Relaxed structures from a DFT study of the reaction Ga(CH3)3(g) → Ga(CH3)2* + CH3* (dissociative adsorption; Ga(CH3)2 goes to the N atom and CH3 to the Ga atom) at two bonded surface atoms (bare Ga and bare N) on clean GaN(10-10), with one Sc atom in the nearest like top site that isn't bonded to the site

They can include metastable forms and reference structures, such as a clean host or a free molecule. Learned potentials proposed many of the starting structures, and made any amorphous part.

A slab (C3Ga48H25N48Sc), relaxed in r2SCAN+rVV10 with the first 48 atoms held:
125
Lattice="12.7076 0 0 0 10.3482 0 0 0 25" pbc="T T F"
H 0 4.658 6
H 3.177 4.658 6
H 6.354 4.658 6
H 9.531 4.658 6
H 0 9.832 6
H 3.177 9.832 6
H 6.354 9.832 6
H 9.531 9.832 6
H 0 2.281 6.529
H 3.177 2.281 6.529
H 6.354 2.281 6.529
H 9.531 2.281 6.529
H 0 7.455 6.529
H 3.177 7.455 6.529
H 6.354 7.455 6.529
H 9.531 7.455 6.529
Ga 0 0 7.483
Ga 3.177 0 7.483
Ga 6.354 0 7.483
Ga 9.531 0 7.483
N 0 1.949 7.483
N 3.177 1.949 7.483
N 6.354 1.949 7.483
N 9.531 1.949 7.483
Ga 0 5.174 7.483
Ga 3.177 5.174 7.483
Ga 6.354 5.174 7.483
Ga 9.531 5.174 7.483
N 0 7.123 7.483
N 3.177 7.123 7.483
N 6.354 7.123 7.483
N 9.531 7.123 7.483
Ga 1.589 2.587 8.4
Ga 4.765 2.587 8.4
Ga 7.942 2.587 8.4
Ga 11.119 2.587 8.4
N 1.589 4.536 8.4
N 4.765 4.536 8.4
N 7.942 4.536 8.4
N 11.119 4.536 8.4
Ga 1.589 7.761 8.4
Ga 4.765 7.761 8.4
Ga 7.942 7.761 8.4
Ga 11.119 7.761 8.4
N 1.589 9.71 8.4
N 4.765 9.71 8.4
N 7.942 9.71 8.4
N 11.119 9.71 8.4
N 1.583 1.924 10.22
N 4.76 1.929 10.219
N 7.949 1.921 10.213
N 11.133 1.932 10.227
Ga 1.584 5.132 10.241
Ga 4.765 5.134 10.237
Ga 7.942 5.133 10.248
Ga 11.12 5.129 10.244
N 1.59 7.097 10.22
N 4.766 7.095 10.22
N 7.937 7.097 10.226
N 11.118 7.096 10.221
Ga 1.585 10.312 10.242
Ga 4.765 10.313 10.241
Ga 7.945 10.304 10.245
Ga 11.122 10.318 10.245
Ga 3.151 2.582 11.129
Ga 6.362 2.577 11.084
Ga 9.538 2.582 11.104
Ga 0.001 7.76 11.108
Ga 3.178 7.757 11.109
Ga 6.346 7.761 11.114
Ga 9.531 7.764 11.105
Ga 0.024 2.585 11.168
N 0 4.525 11.156
N 3.184 4.524 11.155
N 6.343 4.518 11.175
N 9.528 4.52 11.162
N 0.001 9.696 11.162
N 3.176 9.69 11.151
N 6.353 9.694 11.16
N 9.533 9.699 11.165
N 3.196 1.906 12.968
N 6.397 1.892 12.972
N 9.518 1.904 12.998
N 12.702 1.918 13.028
Ga 3.133 5.123 13.037
N 0.009 7.084 13.001
N 3.174 7.083 13.001
N 6.336 7.077 13.013
N 9.531 7.079 12.993
Ga 3.192 10.312 13.049
Ga 0.014 5.117 13.065
Ga 6.361 5.138 13.074
Ga 9.536 5.137 13.081
Ga 6.361 10.29 13.082
Ga 9.531 10.305 13.093
Ga 12.69 10.33 13.071
Ga 4.792 2.648 13.546
Ga 7.952 2.735 13.648
Ga 11.112 2.726 13.613
Ga 1.588 7.929 13.641
Ga 7.941 7.888 13.639
Ga 11.123 7.897 13.632
Ga 4.75 7.9 13.688
N 1.586 4.464 13.838
N 4.747 4.467 13.897
N 7.941 4.53 13.89
N 11.123 4.52 13.886
N 1.592 9.734 13.896
N 4.766 9.702 13.894
N 7.943 9.678 13.895
N 11.119 9.686 13.898
Sc 1.64 2.574 14.201
H 3.075 2.012 15.948
Ga 4.555 4.353 15.936
H 3.2 6.551 15.934
H 4.959 6.871 15.908
H 6.317 2.443 16.16
H 2.014 3.493 16.244
C 3.011 3.037 16.362
H 7.092 4.018 16.405
C 4.163 6.252 16.36
C 6.189 3.44 16.606
H 3.109 2.849 17.435
H 4.153 6.515 17.419
H 6.11 3.274 17.684

A slab (C3Ga48H25N48Sc), relaxed in r2SCAN+rVV10 with the first 48 atoms held:
125
Lattice="12.7076 0 0 0 10.3482 0 0 0 25" pbc="T T F"
H 0 4.658 6
H 3.177 4.658 6
H 6.354 4.658 6
H 9.531 4.658 6
H 0 9.832 6
H 3.177 9.832 6
H 6.354 9.832 6
H 9.531 9.832 6
H 0 2.281 6.529
H 3.177 2.281 6.529
H 6.354 2.281 6.529
H 9.531 2.281 6.529
H 0 7.455 6.529
H 3.177 7.455 6.529
H 6.354 7.455 6.529
H 9.531 7.455 6.529
Ga 0 0 7.483
Ga 3.177 0 7.483
Ga 6.354 0 7.483
Ga 9.531 0 7.483
N 0 1.949 7.483
N 3.177 1.949 7.483
N 6.354 1.949 7.483
N 9.531 1.949 7.483
Ga 0 5.174 7.483
Ga 3.177 5.174 7.483
Ga 6.354 5.174 7.483
Ga 9.531 5.174 7.483
N 0 7.123 7.483
N 3.177 7.123 7.483
N 6.354 7.123 7.483
N 9.531 7.123 7.483
Ga 1.589 2.587 8.4
Ga 4.765 2.587 8.4
Ga 7.942 2.587 8.4
Ga 11.119 2.587 8.4
N 1.589 4.536 8.4
N 4.765 4.536 8.4
N 7.942 4.536 8.4
N 11.119 4.536 8.4
Ga 1.589 7.761 8.4
Ga 4.765 7.761 8.4
Ga 7.942 7.761 8.4
Ga 11.119 7.761 8.4
N 1.589 9.71 8.4
N 4.765 9.71 8.4
N 7.942 9.71 8.4
N 11.119 9.71 8.4
N 1.583 1.925 10.22
N 4.76 1.929 10.218
N 7.949 1.921 10.213
N 11.134 1.932 10.227
Ga 1.584 5.132 10.241
Ga 4.765 5.134 10.237
Ga 7.941 5.133 10.248
Ga 11.12 5.128 10.244
N 1.589 7.097 10.22
N 4.766 7.096 10.22
N 7.937 7.097 10.225
N 11.118 7.096 10.221
Ga 1.585 10.312 10.242
Ga 4.765 10.313 10.241
Ga 7.945 10.304 10.245
Ga 11.122 10.318 10.245
Ga 3.151 2.582 11.128
Ga 6.362 2.578 11.085
Ga 9.539 2.581 11.104
Ga 0 7.76 11.108
Ga 3.178 7.757 11.107
Ga 6.347 7.761 11.113
Ga 9.531 7.764 11.106
N 3.176 9.69 11.15
Ga 0.024 2.585 11.168
N 0 4.525 11.157
N 3.184 4.524 11.155
N 6.342 4.518 11.176
N 9.528 4.519 11.162
N 0.001 9.695 11.162
N 6.353 9.694 11.16
N 9.533 9.699 11.165
N 3.196 1.905 12.966
N 6.396 1.892 12.973
N 9.519 1.903 12.998
N 12.702 1.918 13.029
Ga 3.133 5.123 13.037
N 0.009 7.084 13.002
N 3.174 7.083 13
N 6.337 7.076 13.014
N 9.53 7.079 12.993
Ga 3.191 10.312 13.048
Ga 0.015 5.117 13.066
Ga 6.361 5.137 13.076
Ga 9.536 5.136 13.08
Ga 6.362 10.291 13.081
Ga 9.531 10.304 13.093
Ga 12.689 10.329 13.071
Ga 4.791 2.648 13.548
Ga 7.953 2.734 13.648
Ga 11.113 2.725 13.614
Ga 1.588 7.929 13.641
Ga 7.941 7.888 13.639
Ga 11.123 7.896 13.632
Ga 4.75 7.9 13.68
N 1.586 4.464 13.839
N 4.746 4.468 13.899
N 7.942 4.529 13.889
N 11.123 4.52 13.886
N 1.592 9.734 13.895
N 4.766 9.7 13.891
N 7.943 9.677 13.895
N 11.118 9.684 13.898
Sc 1.643 2.573 14.201
Ga 4.538 4.339 15.938
H 3.145 6.505 15.95
H 3.051 1.978 15.958
H 4.889 6.88 16.027
H 6.313 2.436 16.154
H 2.002 3.463 16.258
C 3.001 3.008 16.36
H 7.076 4.015 16.404
C 4.097 6.214 16.405
C 6.178 3.431 16.604
H 3.115 2.832 17.433
H 4.024 6.418 17.475
H 6.102 3.262 17.682
